DFT results

crystal; system; method; remark; log10 of the uptake rate on Ru(0001) over that on H-terminated SiC (150 °C); log10 of the uptake rate on Ru(0001) over that on H-terminated SiC (250 °C); log10 of the uptake rate on Ru(0001) over that on H-terminated SiC (350 °C)
bare Ru(0001) versus 4H-SiC(0001), with one H on each top Si atom; "initial uptake of bis(ethylcyclopentadienyl)ruthenium after the inhibitor (dimethylamino)trimethylsilane (100 Pa; a full layer wherever it stays), precursor partial pressure 10 Pa"; transition-state theory on rev-vdW-DF2//r2SCAN+rVV10 (no better than guessing on published processes); "this method missed its lab check on sticking probabilities; first steps on ideal surfaces, not a film's selectivity; this approach missed its lab check on selectivity; uptake on H-terminated SiC is rough; uptake on Ru(0001) is rough"; 30.4; 24.3; 20.0